DFT results

formula	system	functional	remark	result
the gas-phase reaction CoCp(CO)(NH3) → CoCp(CO) + NH3	-	a collision-limit estimate on CCSD(T)//PBE0-D3(BJ)	not checked against measurements; a ground state's spin is unsure; a large T1 diagnostic	common logarithm of an upper bound on the high-pressure-limit rate constant in s⁻¹ at 200 °C 10.7; common logarithm of an upper bound on the high-pressure-limit rate constant in s⁻¹ at 300 °C 11.6; common logarithm of an upper bound on the high-pressure-limit rate constant in s⁻¹ at 400 °C 12.3
gas-phase reaction Fe(OAc)3 → Fe(OAc)2 + OAc	-	a collision-limit estimate on r2SCAN-D4//PBE0-D3(BJ)	not checked against measurements	common logarithm of an upper bound on the high-pressure-limit rate constant in s⁻¹ at 200 °C -14.1; common logarithm of an upper bound on the high-pressure-limit rate constant in s⁻¹ at 300 °C -8.2; common logarithm of an upper bound on the high-pressure-limit rate constant in s⁻¹ at 400 °C -4.1
the gas-phase reaction MnI3 → MnI2 + I	-	a collision-limit estimate on PBE0-D3(BJ)	not checked against measurements	common logarithm of an upper bound on the high-pressure-limit rate constant in s⁻¹ at 200 °C 5.0; common logarithm of an upper bound on the high-pressure-limit rate constant in s⁻¹ at 300 °C 6.7; common logarithm of an upper bound on the high-pressure-limit rate constant in s⁻¹ at 400 °C 8.0
the gas-phase reaction CaI2 → CaI + I	-	a collision-limit estimate on r2SCAN-D4//PBE0-D3(BJ)	not checked against measurements	common logarithm of an upper bound on the high-pressure-limit rate constant in s⁻¹ at 200 °C -23.2; common logarithm of an upper bound on the high-pressure-limit rate constant in s⁻¹ at 300 °C -16.3; common logarithm of an upper bound on the high-pressure-limit rate constant in s⁻¹ at 400 °C -11.4
gas-phase reaction SiCl3Br → SiCl3 + Br	-	a collision-limit estimate on r2SCAN-D4//PBE0-D3(BJ)	not checked against measurements	common logarithm of an upper bound on the high-pressure-limit rate constant in s⁻¹ at 200 °C -23.6; common logarithm of an upper bound on the high-pressure-limit rate constant in s⁻¹ at 300 °C -16.5; common logarithm of an upper bound on the high-pressure-limit rate constant in s⁻¹ at 400 °C -11.6
gas-phase reaction InCl2(NiPr2) → InCl2 + NiPr2	-	a collision-limit estimate on r2SCAN-D4//PBE0-D3(BJ)	not checked against measurements	common logarithm of an upper bound on the high-pressure-limit rate constant in s⁻¹ at 200 °C -3.1; common logarithm of an upper bound on the high-pressure-limit rate constant in s⁻¹ at 300 °C 0.9; common logarithm of an upper bound on the high-pressure-limit rate constant in s⁻¹ at 400 °C 3.7
gas-phase reaction RhCp(vtms)(CO) → RhCp(vtms) + CO	vtms: vinyltrimethylsilane	a collision-limit estimate on ωB97M-V//PBE0-D3(BJ)	not checked against measurements	common logarithm of an upper bound on the high-pressure-limit rate constant in s⁻¹ at 200 °C 0.9; common logarithm of an upper bound on the high-pressure-limit rate constant in s⁻¹ at 300 °C 3.9; common logarithm of an upper bound on the high-pressure-limit rate constant in s⁻¹ at 400 °C 5.9
gas-phase reaction PbEt → Pb + Et	-	a collision-limit estimate on ωB97M(2)//PBE0-D3(BJ)	not checked against measurements; spin-orbit coupling is treated only roughly	common logarithm of an upper bound on the high-pressure-limit rate constant in s⁻¹ at 200 °C 2.0; common logarithm of an upper bound on the high-pressure-limit rate constant in s⁻¹ at 300 °C 4.4; common logarithm of an upper bound on the high-pressure-limit rate constant in s⁻¹ at 400 °C 6.1
gas-phase reaction WPhCl5 → WCl5 + Ph	-	a collision-limit estimate on ωB97M(2)//PBE0-D3(BJ)	not checked against measurements; spin-orbit coupling is treated only roughly	common logarithm of an upper bound on the high-pressure-limit rate constant in s⁻¹ at 200 °C 2.9; common logarithm of an upper bound on the high-pressure-limit rate constant in s⁻¹ at 300 °C 5.7; common logarithm of an upper bound on the high-pressure-limit rate constant in s⁻¹ at 400 °C 7.7
gas-phase reaction Si(OH)3 → Si(OH)2 + OH	-	a collision-limit estimate on PBE0-D3(BJ)	not checked against measurements	common logarithm of an upper bound on the high-pressure-limit rate constant in s⁻¹ at 200 °C -19.9; common logarithm of an upper bound on the high-pressure-limit rate constant in s⁻¹ at 300 °C -13.5; common logarithm of an upper bound on the high-pressure-limit rate constant in s⁻¹ at 400 °C -9.0
gas-phase reaction Ga(OEt)3 → Ga(OEt)2 + OEt	-	a collision-limit estimate on ωB97M(2)//PBE0-D3(BJ)	not checked against measurements	common logarithm of an upper bound on the high-pressure-limit rate constant in s⁻¹ at 200 °C -20.6; common logarithm of an upper bound on the high-pressure-limit rate constant in s⁻¹ at 300 °C -13.4; common logarithm of an upper bound on the high-pressure-limit rate constant in s⁻¹ at 400 °C -8.3
gas-phase reaction MoF5(NCO) → MoF5 + NCO	-	a collision-limit estimate on CCSD(T)//PBE0-D3(BJ)	not checked against measurements	common logarithm of an upper bound on the high-pressure-limit rate constant in s⁻¹ at 200 °C -5.8; common logarithm of an upper bound on the high-pressure-limit rate constant in s⁻¹ at 300 °C -1.4; common logarithm of an upper bound on the high-pressure-limit rate constant in s⁻¹ at 400 °C 1.7
the gas-phase reaction ScCp2(NEtMe) → ScCp2 + NEtMe	-	a collision-limit estimate on PBE0-D3(BJ)	not checked against measurements	common logarithm of an upper bound on the high-pressure-limit rate constant in s⁻¹ at 200 °C -11.4; common logarithm of an upper bound on the high-pressure-limit rate constant in s⁻¹ at 300 °C -5.8; common logarithm of an upper bound on the high-pressure-limit rate constant in s⁻¹ at 400 °C -1.9
gas-phase reaction La(guan)3 → La(guan)2 + guan	guan: N,N'-diisopropyl-2-dimethylamidoguanidinato	a collision-limit estimate on r2SCAN-D4//PBE0-D3(BJ)	not checked against measurements; the functionals disagree widely	common logarithm of an upper bound on the high-pressure-limit rate constant in s⁻¹ at 200 °C -26.3; common logarithm of an upper bound on the high-pressure-limit rate constant in s⁻¹ at 300 °C -17.7; common logarithm of an upper bound on the high-pressure-limit rate constant in s⁻¹ at 400 °C -11.7
gas-phase reaction SiH2(SMe2) → SiH2 + Me2S	-	a collision-limit estimate on r2SCAN-D4//PBE0-D3(BJ)	not checked against measurements	common logarithm of an upper bound on the high-pressure-limit rate constant in s⁻¹ at 200 °C 2.5; common logarithm of an upper bound on the high-pressure-limit rate constant in s⁻¹ at 300 °C 5.0; common logarithm of an upper bound on the high-pressure-limit rate constant in s⁻¹ at 400 °C 6.8
gas-phase reaction [ZnMe(NEtMe)]2 → 2 ZnMe(NEtMe)	-	a collision-limit estimate on ωB97M-V//PBE0-D3(BJ)	not checked against measurements	common logarithm of an upper bound on the high-pressure-limit rate constant in s⁻¹ at 200 °C 5.6; common logarithm of an upper bound on the high-pressure-limit rate constant in s⁻¹ at 300 °C 8.1; common logarithm of an upper bound on the high-pressure-limit rate constant in s⁻¹ at 400 °C 9.8
the gas-phase reaction Sn(dmamp)2 → Sn(dmamp) + dmamp	dmamp: 1-dimethylamino-2-methyl-2-propoxo	a collision-limit estimate on ωB97M-V//PBE0-D3(BJ)	not checked against measurements	common logarithm of an upper bound on the high-pressure-limit rate constant in s⁻¹ at 200 °C -21.9; common logarithm of an upper bound on the high-pressure-limit rate constant in s⁻¹ at 300 °C -14.3; common logarithm of an upper bound on the high-pressure-limit rate constant in s⁻¹ at 400 °C -8.9
gas-phase reaction [GaMe2(SMe)]2 → 2 GaMe2(SMe)	-	a collision-limit estimate on CCSD(T)//PBE0-D3(BJ)	not checked against measurements	common logarithm of an upper bound on the high-pressure-limit rate constant in s⁻¹ at 200 °C 4.5; common logarithm of an upper bound on the high-pressure-limit rate constant in s⁻¹ at 300 °C 7.1; common logarithm of an upper bound on the high-pressure-limit rate constant in s⁻¹ at 400 °C 8.9
gas-phase reaction TiHCl3 → TiHCl2 + Cl	-	a collision-limit estimate on ωB97M-V//PBE0-D3(BJ)	not checked against measurements	common logarithm of an upper bound on the high-pressure-limit rate constant in s⁻¹ at 200 °C -25.6; common logarithm of an upper bound on the high-pressure-limit rate constant in s⁻¹ at 300 °C -18.1; common logarithm of an upper bound on the high-pressure-limit rate constant in s⁻¹ at 400 °C -12.9
gas-phase reaction ZrCl3Br → ZrCl3 + Br	-	a collision-limit estimate on ωB97M(2)//PBE0-D3(BJ)	not checked against measurements	common logarithm of an upper bound on the high-pressure-limit rate constant in s⁻¹ at 200 °C -28.3; common logarithm of an upper bound on the high-pressure-limit rate constant in s⁻¹ at 300 °C -20.5; common logarithm of an upper bound on the high-pressure-limit rate constant in s⁻¹ at 400 °C -15.0
gas-phase reaction BiI → Bi + I	-	a collision-limit estimate on ωB97M-V//PBE0-D3(BJ)	not checked against measurements; spin-orbit coupling is treated only roughly	common logarithm of an upper bound on the high-pressure-limit rate constant in s⁻¹ at 200 °C -6.4; common logarithm of an upper bound on the high-pressure-limit rate constant in s⁻¹ at 300 °C -2.7; common logarithm of an upper bound on the high-pressure-limit rate constant in s⁻¹ at 400 °C -0.2
gas-phase reaction TaCl(NMe2)4 → Ta(NMe2)4 + Cl	-	a collision-limit estimate on PBE0-D3(BJ)	not checked against measurements	common logarithm of an upper bound on the high-pressure-limit rate constant in s⁻¹ at 200 °C -28.9; common logarithm of an upper bound on the high-pressure-limit rate constant in s⁻¹ at 300 °C -20.9; common logarithm of an upper bound on the high-pressure-limit rate constant in s⁻¹ at 400 °C -15.4
gas-phase reaction LaCp3(PMe3) → LaCp3 + PMe3	-	a collision-limit estimate on PBE0-D3(BJ)	not checked against measurements	common logarithm of an upper bound on the high-pressure-limit rate constant in s⁻¹ at 200 °C 8.7; common logarithm of an upper bound on the high-pressure-limit rate constant in s⁻¹ at 300 °C 10.5; common logarithm of an upper bound on the high-pressure-limit rate constant in s⁻¹ at 400 °C 11.7
gas-phase reaction Zr(iPr)(NMe2)3 → Zr(NMe2)3 + iPr	-	a collision-limit estimate on ωB97M-V//PBE0-D3(BJ)	not checked against measurements	common logarithm of an upper bound on the high-pressure-limit rate constant in s⁻¹ at 200 °C -10.2; common logarithm of an upper bound on the high-pressure-limit rate constant in s⁻¹ at 300 °C -5.0; common logarithm of an upper bound on the high-pressure-limit rate constant in s⁻¹ at 400 °C -1.4
gas-phase reaction ZnMe(SMe) → ZnMe + SMe	-	a collision-limit estimate on CCSD(T)//PBE0-D3(BJ)	not checked against measurements	common logarithm of an upper bound on the high-pressure-limit rate constant in s⁻¹ at 200 °C -19.8; common logarithm of an upper bound on the high-pressure-limit rate constant in s⁻¹ at 300 °C -13.3; common logarithm of an upper bound on the high-pressure-limit rate constant in s⁻¹ at 400 °C -8.7
the gas-phase reaction Zn(CF3)Cl → ZnCl + CF3	-	a collision-limit estimate on PBE0-D3(BJ)	not checked against measurements	common logarithm of an upper bound on the high-pressure-limit rate constant in s⁻¹ at 200 °C -12.2; common logarithm of an upper bound on the high-pressure-limit rate constant in s⁻¹ at 300 °C -6.9; common logarithm of an upper bound on the high-pressure-limit rate constant in s⁻¹ at 400 °C -3.2
the gas-phase reaction [WO2Cl2]2 → 2 WO2Cl2	-	a collision-limit estimate on r2SCAN-D4//PBE0-D3(BJ)	not checked against measurements	common logarithm of an upper bound on the high-pressure-limit rate constant in s⁻¹ at 200 °C 12.0
gas-phase reaction Ge(dmap)2 → Ge(dmap) + dmap	dmap: 1-dimethylamino-2-propoxo	a collision-limit estimate on ωB97M-V//PBE0-D3(BJ)	not checked against measurements	common logarithm of an upper bound on the high-pressure-limit rate constant in s⁻¹ at 200 °C -23.0; common logarithm of an upper bound on the high-pressure-limit rate constant in s⁻¹ at 300 °C -15.2; common logarithm of an upper bound on the high-pressure-limit rate constant in s⁻¹ at 400 °C -9.7
gas-phase reaction SiF(NMe2)3 → SiF(NMe2)2 + NMe2	-	a collision-limit estimate on ωB97M(2)//PBE0-D3(BJ)	not checked against measurements	common logarithm of an upper bound on the high-pressure-limit rate constant in s⁻¹ at 200 °C -26.9; common logarithm of an upper bound on the high-pressure-limit rate constant in s⁻¹ at 300 °C -18.6; common logarithm of an upper bound on the high-pressure-limit rate constant in s⁻¹ at 400 °C -12.8
gas-phase reaction Hf(CH2Ph)(NMe2)3 → Hf(NMe2)3 + CH2Ph	-	a collision-limit estimate on r2SCAN-D4//PBE0-D3(BJ)	not checked against measurements	common logarithm of an upper bound on the high-pressure-limit rate constant in s⁻¹ at 200 °C -10.3; common logarithm of an upper bound on the high-pressure-limit rate constant in s⁻¹ at 300 °C -5.0; common logarithm of an upper bound on the high-pressure-limit rate constant in s⁻¹ at 400 °C -1.2
gas-phase reaction SiHF3 → SiF3 + H	-	a collision-limit estimate on ωB97M-V//PBE0-D3(BJ)	not checked against measurements	common logarithm of an upper bound on the high-pressure-limit rate constant in s⁻¹ at 200 °C -29.7; common logarithm of an upper bound on the high-pressure-limit rate constant in s⁻¹ at 300 °C -21.6; common logarithm of an upper bound on the high-pressure-limit rate constant in s⁻¹ at 400 °C -15.8
gas-phase reaction ZnMeI → ZnMe + I	-	a collision-limit estimate on PBE0-D3(BJ)	not checked against measurements	common logarithm of an upper bound on the high-pressure-limit rate constant in s⁻¹ at 200 °C -20.2; common logarithm of an upper bound on the high-pressure-limit rate constant in s⁻¹ at 300 °C -13.8; common logarithm of an upper bound on the high-pressure-limit rate constant in s⁻¹ at 400 °C -9.3